Simulation summary

| Crystal | Symmetry | Functional | Cell volume per atom [Å^3/atom] |
|---|---|---|---|
| LiHg3 | Pm-3m | r2SCAN meta-GGA | 21.8 |